O6 Pb1 Sr2 Zr1 (R3); PBEsol; theoretical energy gap 2.5 eV
Ca3 Fe1 N3 (Cmcm); PBEsol+DMFT; theoretical energy gap 0.0 eV
Ti3Rh2Pt2 (C2/m), (001) surface, 12.6 Å film; r2SCAN; theoretical energy gap 0.0 eV
Ag1 Cd1 Cu1 Ge1 S2 Se2 (C2); HSE06; theoretical energy gap 1.2 eV
CoCl3 (P-31m), sheet, 4 layers; MGGAC; theoretical energy gap 2.3 eV
Pb2 Pt1(100) surface (I4/mcm), t_film = 13.9 Å; HISS+SOC; theoretical energy gap 0.0 eV
Ba1 S2 Sr1 Te2 Zr1 (Cmcm); SCAN0; theoretical energy gap 1.5 eV
Ca2 Cd1 Sb2 (Pnma); r²SCAN+rVV10; theoretical energy gap 0.7 eV